Q: What does GGA-PBEsol give for Ba2Cu2O3 [C2/m] (remark: doubtful)?
A: The m_h* (harmonic average over directions) is 3.713 m₀.

Q: What does GGA-PBEsol give for Ti₂V₂Ir [No. 139]?
A: The basal-plane ρλ is 6.501 10⁻¹⁶ Ω m², the out-of-plane (c-axis) ρλ product is 23.59 10⁻¹⁶ Ω m², the polycrystalline Poisson's ratio ν (Hill average) is 0.325, the aggregate compressional wave velocity V_P is 5.726 km/s, the S-wave velocity of the polycrystalline material is 2.915 km/s and the θ_D^el is 402.2 K.

Task: estimate the GFN1-xTB (tight binding) result for B4P2AsSb [P-4m2].
Answer: isotropic shear modulus μ (Hill approximation) 114.4 GPa, Young's modulus (Voigt–Reuss–Hill average) 272.8 GPa, elastic constant C11 323.3 GPa, elastic constant C12 34.71 GPa, elastic constant C13 87.10 GPa and elastic constant C33 265.4 GPa

Task: estimate the PET-OMat-S (machine-learned potential) result for Ga₄P₂AsSb [No. 156] (+2% uniaxial strain along [1-100]).
Answer: total energy per atom referenced to zero strain 2.581 meV/atom and uniaxial stress (+ tensile, − compressive) 1.769 GPa